Computed values

formula; space group; system; functional; remark; result
a-Ga-Zn-O (cation ratio Ga:Zn = 1:1); -; "O atom (bonded to 1 Ga and 3 Zn; 3.03 Å from the defect) at interstitial H (charge +1; as a hydroxyl; nearest metals Ga at 2.4 Å, Ga at 2.5 Å, Zn at 2.8 Å, Zn at 2.8 Å and Ga at 3.0 Å)"; LAK on r²SCAN geometries; "such values missed their lab check; a learned potential made the glass"; ¹⁷O quadrupolar coupling constant C_Q -2.77 MHz
Si3H8 adsorbed on Ru/Si-terminated CsCl-type RuSi(110) precovered with 6.2 CO per nm²; -; in-plane cell area 0.97 nm²; rev-vdW-DF2; "this method missed its lab check on clean surfaces; it may split as it lands; an adsorbate has partly split"; adsorption energy penalty vs. the clean surface (positive = weaker binding) 2.66 eV
CHCHCHCHCHCH adsorbed on the Pt (111) facet; -; -; r²SCAN+rVV10//rev-vdW-DF2; the same calculation in rev-vdW-DF2 missed its lab check; energy of formation from CH₄(g) and H₂(g) 5.59 eV
reactant complex of the gas-phase protolysis MoO2(acac)2 + HCl → MoO2(acac)Cl + Hacac; -; "singlet; Hacac: acetylacetone (enol), acac: acetylacetonate"; ωB97X-D3(BJ); -; "ΔS(298 K, 1 bar) relative to separated reactants -129.8 J/(mol K); net Hirshfeld charge on the first reactant moiety 0.06 e"
α-cristobalite SiO₂(101) surface with 4.9 single silanol groups per nm²; -; band of the O-H stretch of OH bonded to Si (one mode per cell) at the reacting site before the step O-SiMe3* + MgCp2 → O-Mg(C5H5)* + Si(C5H5)Me3 (earlier: SiMe3(NMe2) binds at O-H and loses NMe2 as HNMe2), in-plane cell area of 1.6 nm²; DFT-PBEsol; -; average interatomic distance in the bonds that stretch 0.975 Å
a-InGaZnO (In:Ga:Zn = 1:3:6); -; "O atom (bonded to 1 In and 3 Zn; 3.43 Å from the defect) at an O vacancy (charge 0; the missing O was bonded to 1 In, 1 Ga and 2 Zn; nearest metals In at 1.6 Å, Ga at 1.9 Å, Zn at 2.1 Å, Zn at 2.1 Å and Zn at 3.5 Å)"; DFT-r2SCAN; "such values missed their lab check; a learned potential made the glass"; "¹⁷O quadrupolar coupling constant C_Q 1.97 MHz; quadrupolar asymmetry parameter η_Q 0.17"
Ta(110) with adsorbed Mo(CO)₆ and no other surface species or termination layer; -; molecular adsorption, coverage 0.81 nm⁻²; vdW-DF2; the same calculation in r2SCAN+rVV10 missed its lab check; adsorption energy (negative if bound) -5.17 eV
otherwise clean 2×1 surface of fully strained Si₀.₅Ge₀.₅(001) on Si, in-plane strain −2.0%; -; "reaction SiHCl* → SiCl* + H* (decomposition of an adsorbed fragment; the group's H moves to a surface Si atom that is two bonds from its site) bridging the two atoms of one dimer (Si and Si), A = 2.36 nm² per surface cell"; r²SCAN+rVV10; "this method missed its lab check on barriers; one random arrangement of the alloy"; "E_a 1.18 eV; reverse reaction barrier 1.11 eV"
monoclinic HfO2; P21/c; Sn on Hf's site next to Ti on Hf's site, charge +1, spin 1/2, about C1 symmetry, nucleus: Ti with 7 O at 1.89 to 2.24 Å, part of the defect, 2.06 Å from the atom with the most spin; DFT-HSE06; "transition-metal guests' couplings missed their lab check; much of the isotropic part may be the PAW potential's error; the orbital term is left out, and may be large"; "principal value of A(⁴⁷Ti) with the smallest magnitude 2.82 MHz; ⁴⁷Ti principal hyperfine coupling constant (intermediate in magnitude) 3.53 MHz; principal titanium-47 hyperfine parameter of greatest magnitude 3.73 MHz; core-polarization contribution to the ⁴⁷Ti isotropic hyperfine coupling -1.88 MHz"
reaction P(CH₃)₂* → PCH₃* + CH₃* on Al/Cu-terminated η2-CuAl(001) (axes b < c < a); -; -; rev-vdW-DF2; -; "d_TS(P-C), breaking bond 2.22 Å; TS imaginary mode frequency with a frozen slab (absolute value) 341 cm^-1; net Bader charge of the adsorbate at the transition state -1.03 e; ZPE correction to E_a,fwd -0.08 eV"
am-In₂O₃; -; "O atom (neighbours In at 2.15 Å (which has 5 O), In at 2.16 Å (6 O), In at 2.18 Å (6 O), In at 2.42 Å (5 O); 2.75 Å from the defect) at an O vacancy (charge 0; the missing O was bonded to 4 In; nearest metals In at 1.8 Å, In at 1.9 Å, In at 2.2 Å, In at 2.9 Å and In at 3.5 Å)"; r²SCAN ΔSCF; "not checked against measurements; a learned potential made the glass; it may ionize in a larger cell"; oxygen 1s core-level binding energy minus its mean value in the film without defects -0.02 eV
α-quartz GeO2; P3121; Ru migration by the interstitial mechanism, path: the lowest for long-range travel along one line, charge +1; DFT-HSE06; not checked against measurements; "migration energy ΔE_m 0.13 eV; migration volume ΔV_m = ∂E_m/∂P 9.0 Å3"
hydrogen transfer from adsorbed SiH₃N(C(CH₃)(NCH₃))(CH₃) to the Co/Si-terminated CoSi₂(110) surface leaving adsorbed SiH₂N(C(CH₃)(NCH₃))(CH₃); -; -; rev-vdW-DF2; "this method missed its lab check; it probably has a faster way to split"; "reaction barrier measured from the adsorbed reactant 0.17 eV; transition-state energy relative to the gas-phase reactant -0.86 eV"
wurtzite AlN; P63mc; Ge on Al's site next to interstitial N, charge -1, spin 1/2, about Cs symmetry, nucleus: N with 4 Al at 1.87 to 1.90 Å, 3.24 Å from the atom with the most spin; r²SCAN on HSE06 geometries; "this charge is never the stable one; in a test radical the isotropic part was over 25% off the all-electron value"; "isotropic hyperfine parameter A_iso of ¹⁴N 10.9 MHz; dipolar hyperfine coupling T of ¹⁴N (A∥ = A_iso + 2T) 1.22 MHz"
bare cubic TaN(100), distorted; -; "surface Ta atom (bonded to 5 N, and to N of the adsorbate; 0.6 Å below the adsorbate-free surface's top heavy atom; one of 3 alike) beside reacted Sn(NMe2)4 (split into C6H18N3Sn (on Ta) and C2H6N (on Ta)), coverage 0.65 per nm²"; PBEsol ΔSCF on r²SCAN+rVV10 geometries; "its lab check passed, but had no case like this; the thin slab distorts; the surface is metastable, as it has a lower form; the slab is probably too thin, so it may be 0.4 eV off; other products may be lower"; ΔE_B(Ta 4f7/2) relative to the substrate line -0.07 eV
the reaction COOH* → CO2* + H* on Hf/N-terminated HfN(100); -; -; rev-vdW-DF2; not checked against measurements; energy change of the surface reaction, each species adsorbed on its own -0.57 eV
Si₂N₂O in non-crystalline form; -; reaction Si-N + HCl → Si-Cl + H-N of one molecule with one Si-N bond, one typical 1.76 Å Si–N bond, bonded neighbours: 1 O and 3 N for the target Si, 3 Si for the outgoing N, whose back-bonds lie at 134° and 139° to the bond; transition-state theory on r²SCAN+rVV10; "not checked against measurements; a learned potential made the glass; no tunnelling or back reaction"; log10 of the pre-exponential factor in s⁻¹ at 900 °C, including the zero-point contribution 13.6
alpha-GaN; -; Mn-for-Ga substitution adjacent to an As-for-N substitution, charge 0, spin 2, about C3v symmetry, nucleus: Ga with 4 N at 1.92 to 1.99 Å, 2.8 Å from the atom with the most spin, mean of 3 alike; r²SCAN on HSE06 geometries; -; "C_Q(⁶⁹Ga) 10.4 MHz; local spin population from Voronoi analysis 0.003 electrons"
polar orthorhombic (Pca21) HfO₂ with Sc on 6.25% of the cation sites and P on 6.25% of the cation sites; -; stress-free, single Hf₂₈Sc₂P₂O₆₄ special quasirandom structure, collective polarization reversal through the nonpolar tetragonal intermediate; DFT-PBEsol; "not checked against measurements; the tetragonal structure is distorted"; "switching barrier E_b 24.3 meV per formula unit; total energy change on polarization reversal with the dopant configuration frozen 18.7 meV per formula unit; spontaneous polarization P_s (half the switched charge along c) 41.0 μC/cm²"
ZnTe; F-43m; Al on Zn's site, charge +1, no free-carrier scattering, 1e20 defects/cm³, 300 K, relaxation-time approximation; r²SCAN + T-matrix and Boltzmann transport; "this method missed its lab check on dopants that give free carriers; the defect's scattering is probably a little low"; "cut-off frequency below which phonon modes account for 50% of the lattice heat conduction 0.96 THz; phonon mean-free-path threshold below which 50% of heat conduction occurs 430 nm"
oxygen interstitial near the heterointerface of an amorphous HfO₂ film on amorphous InGa₃Zn₂O₈; -; 1.1 Å deep in a-InGa₃Zn₂O₈ from interface 1, 1 Hf + 1 O bonded in charge state +2, 1 Ga + 1 Hf + 1 In bonded in charge state -2; DFT-HSE06; "one site in one model; this method missed its lab check; includes rebonding"; "energy of the vertical +1 → 0 charge transition level measured from the valence band edge of amorphous InGa₃Zn₂O₈ 3.59 eV; relaxation energy after the vertical transition from charge +1 to 0 2.18 eV; configuration coordinate displacement ΔQ for the +1/0 transition 19.5 amu^½ Å"
ferroelectric Pca2_1 Hf₀.₅Zr₀.₅O₂(001) film sandwiched between Ti-terminated TiN(111) electrodes under short-circuit conditions; -; 8 cation planes thick, ordered alloy, rock-salt TiN strained to fit the film, abrupt single-domain model, polarization counted from cubic fluorite, with Hf in place of all the outermost cations at its top interface; r²SCAN+rVV10; "not checked against measurements; such voltages were far off in lab checks, mostly with the wrong sign"; built-in potential V_bi (n-type Schottky barrier at the top electrode minus that at the bottom, at D = 0) 0.27 V
shorted parallel-plate capacitor made of (0001)-oriented WZ AlN and (101)-oriented, oxygen-terminated RuO₂ electrodes; -; 8 cation planes thick, rutile RuO2 strained to fit the film, single domain, polarized from bottom to top, with one N moved from the film's outermost layer into the electrode at the bottom interface, one per 50 Å², neutral cell, planes counted from the interface that the polarization points away from; r²SCAN+rVV10; "not checked against measurements; an electrode reconstructed; the vacancy moved or changed its form; the defect may be spread over several sites"; "layer-resolved density of states at E_F for cation layer 7 0.0015 per eV per cation; layer-resolved density of states at E_F for cation layer 8 0.013 per eV per cation"
reaction Rh(EtCp)(cod)* → Rh(cyclo[C(CHCH3)CHCHCHCH])(cod)* + H* on Rh(111) precovered with 5.7 CO per nm²; -; 1.57 nm² cell, cod: 1,5-cyclooctadiene; r²SCAN+rVV10//rev-vdW-DF2; "the same calculation in rev-vdW-DF2 missed its lab check on clean surfaces' barriers; any barrier to entering the layer is left out; the slab's lower magnetic state isn't used"; transition-state energy relative to the gas-phase reactant -2.83 eV
the gas-phase dissociation MnCp(C2Me2)(CO)⁻ → MnCp(CO)⁻ + MeC≡CMe; -; C2Me2: 2-butyne; ωB97M-V//ωB97X-D3(BJ); "not checked against measurements; a ground state's spin is unsure; spin-contaminated"; dissociation energy (T = 0 K) 1.11 eV
aqueous H₂O₂ + NH₃ oxidation of the Si–H bond of SiH₃-H; -; +3 explicit H2O, [preassociated etchant] = 1 M, stepwise oxidation; ωB97M-V/SMD//B3LYP-D4; this method missed its lab check; "E_el(reactant complex) − E_el(separated reactants) -14.1 kJ/mol; electronic energy of the first transition state (Si-O bond formation) relative to the separated reactants 5.6 kJ/mol; electronic energy of INT (adduct) relative to infinitely separated reactants -0.8 kJ/mol; electronic energy of the second transition state relative to the separated reactants, H-O forms, Si-H breaks, O-O breaks and H transfer 62.4 kJ/mol; electronic energy change from the isolated reactants to the product complex -452.7 kJ/mol"
aqueous half-reaction [WOF₂(OH)(H₂O)₂] + e⁻ ⇌ [WF₂(OH)₃(H₂O)]⁻; -; -; ωB97M-V/SMD//B3LYP-D4 with no outer waters and a literature proton hydration energy; "this method missed its lab check; the method's mean absolute error on like measurements is 0.49 V"; standard reduction potential E° versus the standard hydrogen electrode -0.95 V
an As dangling bond (backed by three Ga) with added F near the interface of HfO2 on GaAs(110); -; 1.1 Å into the GaAs from interface 2, the lower (110) face of GaAs against HfO2; DFT-HSE06; "one site in one model; the site was built around H, so may be tight; a lower structure may be missing; the passivant doesn't stay bonded at the defect; the defect moves or rebonds away from this site; its depth differs with its charge; not checked against measurements"; "binding energy with respect to atomic F (positive = exothermic binding), q = -1 → -1 4.68 eV; E_b vs. free F atom (E_F = E_V of GaAs, positive when bound) 4.56 eV; energy cost of removing the bound F as a free atom with E_F at mid-gap of GaAs 4.98 eV; energy released on binding a free F atom with the Fermi level at the bottom of the GaAs conduction band 5.60 eV"
amorphous In-Ga-Zn oxide (In:Ga:Zn = 1:1:4); -; "O atom (bonded to 1 In and 2 Zn; 3.07 Å from the defect) at an O vacancy (charge +2; the missing O was bonded to 1 In, 1 Ga and 2 Zn; nearest metals Zn at 2.6 Å, In at 2.6 Å, Ga at 2.7 Å, Zn at 2.8 Å and Ga at 3.2 Å)"; LAK on r²SCAN geometries; "such values missed their lab check; a learned potential made the glass"; ¹⁷O quadrupolar coupling constant C_Q 5.03 MHz
a-Ga-Zn-O (cation ratio Ga:Zn = 2:1); -; "O vacancy (charge +1; the missing O was bonded to 2 Ga and 1 Zn; nearest metals Ga at 1.9 Å, Zn at 2.5 Å, Zn at 2.9 Å, Ga at 3.2 Å and Ga at 3.5 Å)"; HSE06 on r²SCAN geometries; "not checked against measurements; a learned potential made the glass; this form is never the stable one in HSE06"; "standard deviation σ of the entire In, Ga and H hyperfine pattern in ESR 114.6 mT; standard deviation σ of the entire In, Ga and H hyperfine pattern in ESR after removing the nucleus with the largest contribution 9.8 mT; participation ratio P of the spin distribution (~170-atom cell, whole cell = 1) 0.024"
amorphous In-Zn oxide (In:Zn = 1:3); -; "Zn atom (bonded to 4 O; 3.82 Å from the defect) at interstitial H (charge +1; as a hydroxyl; nearest metals Zn at 2.4 Å, Zn at 2.5 Å, In at 2.6 Å, In at 2.9 Å and Zn at 2.9 Å)"; LAK on r²SCAN geometries; "such values missed their lab check; a learned potential made the glass; includes a lasting rearrangement of the glass"; ⁶⁷Zn quadrupole coupling C_Q (eQV_zz/h) 20.7 MHz
alpha-Al₂O₃; -; H interstitial defect adjacent to a Ca-for-Al substitution, charge +2, spin 1, about C1 symmetry, nucleus: O with 4 Al at 1.88 to 2.12 Å and 1 O at 2.14 Å, 7.11 Å from the atom with the most spin; DD-PBE0 on HSE06 geometries; -; "isotropic ¹⁷O hyperfine constant A_iso -31.4 MHz; axial component of the ¹⁷O hyperfine tensor, (A∥ − A_iso)/2 -39.3 MHz; oxygen-17 quadrupole coupling constant (QCC) -8.41 MHz; local spin population from Voronoi analysis 0.476 electrons"